## a-HfO2 slab with 6.7 surface OH per nm², reaction [C2H5O]* + Hf(NMe2)4 → NMe2* + [C2H5O]Hf(NMe2)3 (Hf(NMe2)4 = tetrakis(dimethylamido)hafnium) at a full inhibitor layer of ethanol (bound by EtOH + OH* → C2H5O* + H2O; 5.9 per nm²), less one molecule per cell,, 1.19 nm² periodic slab model
optB88-vdW//r2SCAN+rVV10 results
remark: not checked against measurements; a higher saddle may lie on the way; an unconfirmed saddle; one patch of a glass that a learned potential made
transition-state energy referenced to the reactants at infinite separation: 1.15 eV
barrier height measured from the adsorbed state: 2.25 eV

## W(NtBu)2(NMe2)2 adsorbed on Si(100)-(2×1), with one OH and one H on each dimer, and every OH on the same side of the row, adsorbed without dissociation, 0.42/nm²
rev-vdW-DF2//r2SCAN+rVV10 results
remark: not checked against measurements
E_ads (negative for stable adsorption): -0.84 eV

## gaseous AsI2, name: arsenic diiodide
ωB97M-V without VV10//ωB97X-D3(BJ) results
remark: not checked against measurements
electronic contribution to the mean static polarizability: 15.6 Å³

## clean β-Ga2O3(010) slab, surface Ga atom (bonded to 3 O, and to O of the adsorbate; 0.1 Å below the adsorbate-free surface's top heavy atom; Ga-O 1.81 to 1.87 Å, Ga-adsorbate O 1.87 Å) beside reacted acetic acid (split into C2H3O2 (on Ga) and H (on O)), areal coverage of 0.73 per square nanometer
PBEsol ΔSCF on r2SCAN+rVV10 geometries results
remark: its lab check passed, but had no case like this; the surface is metastable, as it has a lower form; its calibration, in a metal, may not carry over; other products may be lower
Ga 2p3/2 XPS binding energy referred to the vacuum level of the surface before adsorption and calibrated to a single measured peak: 1123.66 eV

## surface step CCHCH2CCCHCHC* + O* → CCHCHCCCH2CC* + OH* on the (211) face of iridium
r2SCAN+rVV10//rev-vdW-DF2 results
remark: not checked against measurements
ΔE of reaction with adsorbates at infinite separation: 0.52 eV

## thermal ALD of TiAl on Al-terminated γ-TiAl(110) from Ti(CH3CH(CH3)O)4, then AlH3(N(CH3)3), doses: 10 Pa for 2 s then 100 Pa for 10 s, with 5 s purges
a mean-field microkinetic model on r2SCAN+rVV10//rev-vdW-DF2 (worse than guessing on published processes) results
remark: this model missed its lab check; the model has no sink for the precursor's carbon, so any that stays limits growth; saturation is unsure, as dense layers rebuild the surface; the slab's lower magnetic state isn't used; no growth of TiAl, with solid Al2O3 favoured; that may be false, as this functional puts deposition too far uphill; the co-reactant alone keeps depositing its own metal; not yet steady
net Al deposition per ALD cycle at 200 °C: 0.84 atoms/nm²
net Ti deposition per ALD cycle at 200 °C: 0.040 atoms/nm²

## polar Pca2₁ ZrO2 containing Gd on 6.25% of cation sites together with compensating O-site vacancies on 1.56% of O sites, (111)-oriented film at -2% biaxial strain, single Zr30Gd2O63 special quasirandom structure
r2SCAN+rVV10 results
remark: not checked against measurements; the polar phase is strongly distorted
orientationally averaged static dielectric constant, clamped cell: 30.1
out-of-plane static dielectric constant at fixed strain: 30.3
average high-frequency dielectric constant ε_∞: 4.99
static dielectric constant for E ∥ a (long axis), clamped cell: 21.8
static relative permittivity ε_r along the b axis at constant strain: 29.4
polar-axis (c) static dielectric constant, strain-clamped: 39.0

## reactant complex of the gas-phase reaction HfCpCl3 + cyclo[OSiH2OSiH2] → Hf(OSiH2OSiH2(cyclo[CHCHCHCHCH]))Cl3, singlet; second reactant: a molecular model of a siloxane ring of two Si; surface modeled: silica
ωB97M-V//ωB97X-D3(BJ) results
remark: not checked against measurements
enthalpy minus the summed enthalpies of the isolated reactants, all at 298 K: -75.9 kJ mol⁻¹

## an extra Tl atom in amorphous SiO2, charge +3, mean over cells' lowest sites
r2SCAN meta-GGA results
remark: a learned potential made the glass
atoms-in-molecules (AIM) charge on Tl: 1.73 e
M_tot: 0 μ_B

## H-transfer step from adsorbed CCCH2CH(O)O to the W(110) surface, CCCH2CH(O)O* → CCCHCH(O)O* + H*
RPBE//rev-vdW-DF2 results
reaction barrier measured from the adsorbed reactant: 1.17 eV

## layer of adsorbed NO on silicon-terminated Mo5Si3 (110), periodic surface cell of 1.01 square nanometres
harmonic free energies on rev-vdW-DF2 results
remark: not checked against measurements; rough, and ignores reactions; a lower bound, as no denser layer was counted
thermodynamic equilibrium coverage (T = 200 °C, p = 10 Pa NO): 10.9 per nm²
thermodynamic equilibrium coverage (T = 300 °C, p = 10 Pa NO): 9.9 per nm²

## aqueous cleavage of the Si-O bond of SiF3-OAs(OH)2 (a cluster model of arsenic-doped oxide) by water, microsolvated by 3 additional waters, in pure water, associative channel
PBE0-D3(BJ)/SMD//B3LYP-D4 results
remark: this method missed its lab check; the change with temperature is unreliable
log10 of the per-bond transition state theory rate in s⁻¹ at 80 °C in pure H2O: 7.6
log10 of the per-bond transition state theory rate in s⁻¹ at 160 °C in pure H2O: 7.0